First-principles data

Compound  Space group  Case  Theory  Volume [Å³/atom]
AgCaGe  P-62m  -  PET-OMAD-S (machine-learned potential)  20.7
ScInAl4N6  Cm  -  rev-vdW-DF2  11.9
Y3GeN3O2  Fmm2  -  GGA-PBEsol  12.3
TiSi  Cmmm  +1.6% uniaxial strain along [001]  GGA-PBEsol  14.2